Calculated properties

At the RPBE level, Si at the Σ5 (001) twist grain boundary in bcc Mo (one solute atom per 0.99 nm²) (remark: the same calculation in r2SCAN missed its lab check) shows an impurity segregation energy from substitutional solution in bulk molybdenum, energetically most favourable site (negative if bound) of -0.87 eV.